formula, case, theory, remark, "log10(k_rev/s⁻¹) at 300 °C, per site at unit coverages"
SiH4* → SiH3* + H* on Mo(110) precovered with 2.9 (CH3)3CN/nm², cell cross-section 1.75 nm^2, harmonic transition-state theory on optB88-vdW//rev-vdW-DF2, the same calculation in rev-vdW-DF2 missed its lab check on clean surfaces' barriers; an adsorbed state may be short-lived, 7.3
"cleavage of oxygen from surface-bound OSiO, with SiO and O both staying adsorbed, on C54-TiSi2(111) terminated by silicon", -, harmonic transition-state theory on r2SCAN+rVV10//rev-vdW-DF2, the same calculation in rev-vdW-DF2 missed its lab check on barriers; the surface itself rearranges; a lower minimum than the products' lies just after the saddle, 8.6
reaction RuF* → Ru* + F* on Ru(0001) precovered with 7.9 SiF per nm², cell cross-section 1.02 nm^2, harmonic transition-state theory on r2SCAN+rVV10//rev-vdW-DF2, "the same calculation in rev-vdW-DF2 missed its lab check on clean surfaces' barriers; the layer has a lower arrangement that the search missed; the barrier may be too high, as the path starts above the reactants' lowest state; counts from the reactant's rearranged layer; the top may be too high, as its layer is in a higher form than the reactant's; the search may have missed a lower arrangement of the layer; a lower path, on which other bonds change too, may exist", -2.9
SiFI2(ads) → SiFI(ads) + I(ads) on hexagonal MoSi2(10-11) (Si termination), -, harmonic transition-state theory on rev-vdW-DF2, this method missed its lab check on barriers; the surface itself rearranges, 4.3